First-principles data

Formula & Space group & System & lab value & Method & Remark & Result \\
\hline
tetragonal manganese selenide MnSe & #119 & manganese-site iron, 1/16 substitution & undoped MnSe (NaCl type, Fm-3m): band gap 2.5 eV & DSH & doubtful & theoretical widest gap near the Fermi level 3.563 eV \\
monoclinic ZrSn$_4$S$_2$Se$_8$ & #8 & freestanding sheet, 1-layer & - & optB88-vdW & - & theoretical band gap 0.28 eV \\